Computed values

scalar-relativistic LDA predicts that a free pair of neutral gallium and bismuth atoms (lowest electronic state found, classical scattering by the repulsive part of the potential, by centre-of-mass energy) (remark: not checked against measurements) has a σ_m at 100 eV of 4.80 Å², a σ_m at 300 eV of 3.15 Å², a σ_m at 1000 eV of 1.81 Å² and a σ_m at 3000 eV of 0.999 Å².
scalar-relativistic r2SCAN predicts that an isolated pair of neutral Ge and Ag atoms (lowest electronic state found, classical scattering by the repulsive part of the potential, by centre-of-mass energy) (remark: not checked against measurements) has a σ_m at 100 eV of 4.40 Å², a σ_m at 300 eV of 2.87 Å², a σ_m at 1000 eV of 1.56 Å² and a σ_m at 3000 eV of 0.827 Å².
scalar-relativistic PBE0 predicts that a free pair of neutral antimony and platinum atoms (lowest electronic state found, classical scattering by the repulsive part of the potential, by centre-of-mass energy) (remark: not checked against measurements) has a σ_m at 100 eV of 5.69 Å², a σ_m at 300 eV of 3.79 Å², a σ_m at 1000 eV of 2.19 Å² and a σ_m at 3000 eV of 1.23 Å².
scalar-relativistic CCSD(T) predicts that a free pair of neutral tellurium and hafnium atoms (lowest electronic state found, classical scattering by the repulsive part of the potential, by centre-of-mass energy) (remark: not checked against measurements) has a σ_m at 100 eV of 5.75 Å².
scalar-relativistic ωB97M-V gives a free pair of neutral calcium and gallium atoms (lowest electronic state found, classical scattering by the repulsive part of the potential, by centre-of-mass energy) (remark: not checked against measurements) a σ_m at 100 eV of 3.71 Å², a σ_m at 300 eV of 2.12 Å², a σ_m at 1000 eV of 1.06 Å² and a σ_m at 3000 eV of 0.532 Å².
scalar-relativistic LDA gives a free pair of neutral platinum and lead atoms (lowest electronic state found, classical scattering by the repulsive part of the potential, by centre-of-mass energy) (remark: not checked against measurements) a σ_m at 100 eV of 6.03 Å², a σ_m at 300 eV of 4.06 Å², a σ_m at 1000 eV of 2.40 Å² and a σ_m at 3000 eV of 1.39 Å².
scalar-relativistic PBE0 predicts that a free pair of neutral sodium and potassium atoms (lowest electronic state found, classical scattering by the repulsive part of the potential, by centre-of-mass energy) (remark: not checked against measurements) has a σ_m at 100 eV of 2.93 Å², a σ_m at 300 eV of 1.48 Å², a σ_m at 1000 eV of 0.682 Å² and a σ_m at 3000 eV of 0.277 Å².
scalar-relativistic CCSD(T) predicts that a free pair of neutral manganese and ruthenium atoms (lowest electronic state found, classical scattering by the repulsive part of the potential, by centre-of-mass energy) (remark: not checked against measurements; less sure, as one determinant describes the pair poorly) has a σ_m at 100 eV of 3.59 Å², a σ_m at 300 eV of 2.35 Å², a σ_m at 1000 eV of 1.36 Å² and a σ_m at 3000 eV of 0.720 Å².
scalar-relativistic ωB97M-V predicts that an isolated pair of neutral Al and Rb atoms (lowest electronic state found, classical scattering by the repulsive part of the potential, by centre-of-mass energy) (remark: not checked against measurements) has a σ_m at 100 eV of 3.92 Å², a σ_m at 300 eV of 2.12 Å², a σ_m at 1000 eV of 1.02 Å² and a σ_m at 3000 eV of 0.466 Å².
scalar-relativistic Hartree-Fock predicts that an isolated pair of neutral K and Ga atoms (lowest electronic state found, classical scattering by the repulsive part of the potential, by centre-of-mass energy) (remark: not checked against measurements) has a σ_m at 100 eV of 3.75 Å², a σ_m at 300 eV of 2.10 Å², a σ_m at 1000 eV of 1.05 Å² and a σ_m at 3000 eV of 0.518 Å².
scalar-relativistic CCSD(T) gives a free pair of neutral chlorine and tantalum atoms (lowest electronic state found, classical scattering by the repulsive part of the potential, by centre-of-mass energy) (remark: not checked against measurements; less sure, as one determinant describes the pair poorly) a σ_m at 100 eV of 4.15 Å², a σ_m at 300 eV of 2.55 Å², a σ_m at 1000 eV of 1.35 Å² and a σ_m at 3000 eV of 0.698 Å².
scalar-relativistic CCSD(T) gives a free pair of neutral titanium and osmium atoms (lowest electronic state found, classical scattering by the repulsive part of the potential, by centre-of-mass energy) (remark: not checked against measurements) a σ_m at 100 eV of 3.89 Å², a σ_m at 300 eV of 2.60 Å², a σ_m at 1000 eV of 1.51 Å² and a σ_m at 3000 eV of 0.815 Å².
scalar-relativistic CCSD(T) predicts that a free pair of neutral xenon and mercury atoms (lowest electronic state found, classical scattering by the repulsive part of the potential, by centre-of-mass energy) (remark: not checked against measurements) has a σ_m at 100 eV of 6.15 Å², a σ_m at 300 eV of 4.01 Å², a σ_m at 1000 eV of 2.34 Å² and a σ_m at 3000 eV of 1.30 Å².
scalar-relativistic Hartree-Fock predicts that a free pair of neutral molybdenum and indium atoms (lowest electronic state found, classical scattering by the repulsive part of the potential, by centre-of-mass energy) (remark: not checked against measurements) has a σ_m at 100 eV of 5.42 Å², a σ_m at 300 eV of 3.31 Å², a σ_m at 1000 eV of 1.86 Å² and a σ_m at 3000 eV of 1.01 Å².
scalar-relativistic Hartree-Fock predicts that a free pair of neutral beryllium and bromine atoms (lowest electronic state found, classical scattering by the repulsive part of the potential, by centre-of-mass energy) (remark: not checked against measurements) has a σ_m at 100 eV of 2.22 Å², a σ_m at 300 eV of 1.12 Å², a σ_m at 1000 eV of 0.478 Å² and a σ_m at 3000 eV of 0.181 Å².
scalar-relativistic LDA gives an isolated pair of neutral Ca and Br atoms (lowest electronic state found, classical scattering by the repulsive part of the potential, by centre-of-mass energy) (remark: not checked against measurements) a σ_m at 100 eV of 4.15 Å², a σ_m at 300 eV of 2.43 Å², a σ_m at 1000 eV of 1.18 Å² and a σ_m at 3000 eV of 0.576 Å².
scalar-relativistic PBE0 predicts that an isolated pair of neutral F and Sc atoms (lowest electronic state found, classical scattering by the repulsive part of the potential, by centre-of-mass energy) (remark: not checked against measurements) has a σ_m at 100 eV of 2.18 Å², a σ_m at 300 eV of 1.27 Å², a σ_m at 1000 eV of 0.612 Å² and a σ_m at 3000 eV of 0.249 Å².
scalar-relativistic LDA predicts that an isolated pair of neutral Na and As atoms (lowest electronic state found, classical scattering by the repulsive part of the potential, by centre-of-mass energy) (remark: not checked against measurements) has a σ_m at 100 eV of 2.87 Å², a σ_m at 300 eV of 1.71 Å², a σ_m at 1000 eV of 0.833 Å² and a σ_m at 3000 eV of 0.379 Å².
scalar-relativistic PBE0 predicts that a free pair of neutral beryllium and indium atoms (lowest electronic state found, classical scattering by the repulsive part of the potential, by centre-of-mass energy) (remark: not checked against measurements) has a σ_m at 100 eV of 2.42 Å², a σ_m at 300 eV of 1.33 Å², a σ_m at 1000 eV of 0.579 Å² and a σ_m at 3000 eV of 0.241 Å².
scalar-relativistic CCSD(T) gives a free pair of neutral calcium and molybdenum atoms (lowest electronic state found, classical scattering by the repulsive part of the potential, by centre-of-mass energy) (remark: not checked against measurements; less sure, as one determinant describes the pair poorly) a σ_m at 100 eV of 3.99 Å², a σ_m at 300 eV of 2.45 Å², a σ_m at 1000 eV of 1.30 Å² and a σ_m at 3000 eV of 0.638 Å².
scalar-relativistic CCSD(T) predicts that an isolated pair of neutral Tc and Pb atoms (lowest electronic state found, classical scattering by the repulsive part of the potential, by centre-of-mass energy) (remark: not checked against measurements; a point of its curve is missing; less sure, as one determinant describes the pair poorly) has a σ_m at 100 eV of 5.74 Å², a σ_m at 300 eV of 3.68 Å², a σ_m at 1000 eV of 2.11 Å² and a σ_m at 3000 eV of 1.18 Å².
scalar-relativistic CCSD(T) predicts that a free pair of neutral rubidium and molybdenum atoms (lowest electronic state found, classical scattering by the repulsive part of the potential, by centre-of-mass energy) (remark: not checked against measurements; less sure, as one determinant describes the pair poorly) has a σ_m at 100 eV of 4.92 Å², a σ_m at 300 eV of 3.08 Å², a σ_m at 1000 eV of 1.65 Å² and a σ_m at 3000 eV of 0.854 Å².
scalar-relativistic MP2 gives an isolated pair of neutral Be and Sb atoms (lowest electronic state found, classical scattering by the repulsive part of the potential, by centre-of-mass energy) (remark: not checked against measurements) a σ_m at 100 eV of 2.52 Å², a σ_m at 300 eV of 1.37 Å², a σ_m at 1000 eV of 0.604 Å² and a σ_m at 3000 eV of 0.248 Å².
scalar-relativistic PBE0 gives a free pair of neutral selenium and hafnium atoms (lowest electronic state found, classical scattering by the repulsive part of the potential, by centre-of-mass energy) (remark: not checked against measurements) a σ_m at 100 eV of 4.78 Å², a σ_m at 300 eV of 3.04 Å², a σ_m at 1000 eV of 1.70 Å² and a σ_m at 3000 eV of 0.955 Å².
scalar-relativistic MP2 gives an isolated pair of neutral Mg and Cs atoms (lowest electronic state found, classical scattering by the repulsive part of the potential, by centre-of-mass energy) (remark: not checked against measurements) a σ_m at 100 eV of 4.36 Å², a σ_m at 300 eV of 2.40 Å², a σ_m at 1000 eV of 1.20 Å² and a σ_m at 3000 eV of 0.558 Å².
scalar-relativistic LDA predicts that a free pair of neutral helium and manganese atoms (lowest electronic state found, classical scattering by the repulsive part of the potential, by centre-of-mass energy) (remark: not checked against measurements) has a σ_m at 100 eV of 1.17 Å², a σ_m at 300 eV of 0.559 Å², a σ_m at 1000 eV of 0.220 Å² and a σ_m at 3000 eV of 0.0740 Å².
scalar-relativistic ωB97M-V gives an isolated pair of neutral Ne and Zr atoms (lowest electronic state found, classical scattering by the repulsive part of the potential, by centre-of-mass energy) (remark: not checked against measurements) a σ_m at 100 eV of 3.09 Å², a σ_m at 300 eV of 1.77 Å², a σ_m at 1000 eV of 0.896 Å² and a σ_m at 3000 eV of 0.407 Å².
scalar-relativistic r2SCAN predicts that an isolated pair of neutral Mg and Ru atoms (lowest electronic state found, classical scattering by the repulsive part of the potential, by centre-of-mass energy) (remark: not checked against measurements) has a σ_m at 100 eV of 3.53 Å², a σ_m at 300 eV of 2.09 Å², a σ_m at 1000 eV of 1.02 Å² and a σ_m at 3000 eV of 0.487 Å².
scalar-relativistic CCSD(T) predicts that a free pair of neutral nickel and xenon atoms (lowest electronic state found, classical scattering by the repulsive part of the potential, by centre-of-mass energy) (remark: not checked against measurements; less sure, as one determinant describes the pair poorly) has a σ_m at 100 eV of 4.31 Å².
scalar-relativistic LDA predicts that a free pair of neutral palladium and tin atoms (lowest electronic state found, classical scattering by the repulsive part of the potential, by centre-of-mass energy) (remark: not checked against measurements) has a σ_m at 100 eV of 5.26 Å², a σ_m at 300 eV of 3.44 Å², a σ_m at 1000 eV of 1.93 Å² and a σ_m at 3000 eV of 1.06 Å².
scalar-relativistic PBE0 predicts that an isolated pair of neutral He and I atoms (lowest electronic state found, classical scattering by the repulsive part of the potential, by centre-of-mass energy) (remark: not checked against measurements) has a σ_m at 100 eV of 1.90 Å², a σ_m at 300 eV of 0.957 Å², a σ_m at 1000 eV of 0.378 Å² and a σ_m at 3000 eV of 0.141 Å².
scalar-relativistic CCSD(T) gives an isolated pair of neutral Te and Lu atoms (lowest electronic state found, classical scattering by the repulsive part of the potential, by centre-of-mass energy) (remark: not checked against measurements) a σ_m at 100 eV of 5.70 Å², a σ_m at 300 eV of 3.62 Å² and a σ_m at 1000 eV of 2.05 Å².